Simulation summary

formula	symmetry	system	functional	result	experiment
Hg₅Tl₂Te₈	I4̄m2, tetragonal	-	r²SCAN+rVV10	net moment 0.0 μB/atom	-
gamma-lithium iron dioxide	-	-	r²SCAN+U	density 4.40 g/cm³; energy above competing phases -60 meV/atom	LiFeO2 (cubic, Fm-3m): density = 4.368 g/cm³ (single crystal)
Hf₄AsN₄Br₂	R3m, rhombohedral	-	r²SCAN+D4	energy of formation -1.8 eV/atom	-
Dy2Ni2PbSb	P-4m2	(100) surface, no spin	r2SCAN	surface energy 1.3 J/m2	-
Cu₂BaKSb₂	P4mm, tetragonal	-	r²SCAN+rVV10	volume 27 Å³/atom	-
GaAl2N3	P63mc	-	HSE06	net moment 0.0 μB/atom	-
Ti₁₂La₂Ba₉O₃₆	Cm, monoclinic	-	r2SCAN	computed band gap 2.7 eV	-
PbTe (lead monotelluride)	P6₃/mmc, hexagonal	temperature: 300, bands: hse06, carriers: holes, doping: 19	strained cells' stresses (r²SCAN+rVV10)	longitudinal modulus, as AMSET was given it 77 GPa	-
Ni5O8	P-1	-	r²SCAN+U	energy of formation -0.9 eV/atom	-
AlSb	F-43m	temperature: 300, bands: hse06, carriers: electrons, doping: 19	strained cells' stresses (r²SCAN+rVV10)	longitudinal modulus, as AMSET was given it 100 GPa	-
LaPd4Au7Hg	Imm2	-	r2SCAN	volume 19 Å³/atom	-
TiMnBi₂O₆(011̄2) surface	R3, rhombohedral	-	r²SCAN+U	surface energy 0.7 J/m2	-